Simulation summary

| Crystal | Space group | System | Theory | Result |
|---|---|---|---|---|
| Bi8Ir7SbO32 | P1 | - | r²SCANh | computed electronic band gap 0.42 eV |
| Cd3BeS4 | I-42m | start: r²SCAN | G0W0@r²SCAN | lowest direct QP gap from one-shot GW starting from r2SCAN 3.06 eV; smallest vertical gap minus band gap by single-shot GW on r2SCAN orbitals 0.00 eV |
| Zr2O | P-3m1 | - | DFT-r2SCAN | ρ 6.83 g/cm³; crystal binding energy relative to isolated atoms 6.65 eV/atom; density of states at the Fermi energy 0.278 per eV per atom |
| BaNi2Cu3 | P6/mmm | - | DFT-r2SCAN | ρ 7.91 g/cm³; decomposition energy (negative if stable) 98 meV atom⁻¹; crystal binding energy relative to isolated atoms 3.75 eV/atom; density of states at the Fermi energy 0.36 per eV per atom |
| FeNi2 (0 0 1) | I4_1/amd | - | DFT-r2SCAN | WF 4.74 eV |
| SrMg9Al3 | C2/m | - | DFT-r2SCAN | ρ 2.19 g/cm³; decomposition energy (negative if stable) 20 meV atom⁻¹; crystal binding energy relative to isolated atoms 2.22 eV/atom; density of states at the Fermi energy 0.36 per eV per atom |
| SrTi2O5 | Pnma | - | HSE06 with spin-orbit coupling where it matters, at 300 K | electron density-of-states effective mass (HSE06) 2.34 m₀ |
| L12 Pt3In | - | - | r²SCAN+rVV10 | incompressibility 231 GPa |
| In10SnS14 | Pm | - | G0W0@r²SCAN, before the exciton | computed G0W0 band gap without excitonic effects 1.83 eV |
| YNb2O5N | P1 | - | DFT-HSE06 | computed electronic band gap 3.75 eV |
| RbAgIn | P2_1/m | - | DFT-r2SCAN | magnetic moment per atom 0.00 μ_B/atom |
| Sr23Ca8AgO32 | P4/mmm | - | DFT-r2SCAN | magnetic moment per atom 0.02 μ_B/atom |